Simulation summary

Task: estimate the PET-MAD-S 1.6 (machine-learned potential) result for Ba2Br5 [Ibam, orthorhombic].
Answer: G_VRH 14.93 GPa, Hill-averaged Young's modulus 38.12 GPa, polycrystalline Poisson's ratio ν (Hill average) 0.277, longitudinal acoustic velocity (polycrystalline average) 3.154 km s⁻¹, transverse acoustic velocity vT in polycrystalline form 1.753 km s⁻¹ and Debye temperature ΘD from the average sound velocity 181.4 K

Q: What does DFT-r2SCAN give for Mg2Y3Li [P4/mmm, tetragonal]?
A: The min. optical phonon freq. at Γ (imag. as negative) is 76.29 cm^-1.

Q: What does PET-OMAD-S (machine-learned potential) give for Sc3As2S [P-3m1] (+1.2% biaxial strain in the (0001) plane)?
A: The min. optical phonon freq. at Γ (imag. as negative) is 121.0 cm^-1.

Q: What does DFT-r2SCAN give for MgScAuCu [F-43m, cubic]?
A: The electronic density of states near the Fermi level (within about 0.2 eV) is 0.527 states/eV per atom, the ⟨vF⟩ is 6.398 10⁵ m/s, the Drude plasma energy ħω_p averaged over directions is 5.886 eV and the direction-averaged ρλ is 9.848 10⁻¹⁶ Ω m².

Task: estimate the DFT-PBEsol result for Mg3Ca [Fm-3m].
Answer: ρ_calc 1.843 g/cc, mean nearest-neighbor separation 3.210 angstrom, lattice parameter along the a axis 7.412 angstrom and ⟨dNN⟩ (Ca site, 8-fold coordination) 3.210 angstrom

Q: What does DFT-PBEsol give for TiSnTe4 [I-4, tetragonal]?
A: The bulk modulus is 17 GPa.

Task: estimate the DFT-r2SCAN result for CoPt2Ni [P2/m, monoclinic].
Answer: shortest Pt–X distance (X in the first shell) 2.637 angstrom and longest Pt bond length in the first coordination shell 2.709 angstrom

Task: estimate the AM05 result for BaSrCu3O5 [Amm2] (-3% biaxial strain in the (001) plane).
Answer: electronic density of states near the Fermi level (within about 0.2 eV) 0.326 states/eV per atom, energy difference ΔE with respect to the unstrained lattice 14.23 meV per atom and avg. in-plane stress (+ = tension) -5.620 GPa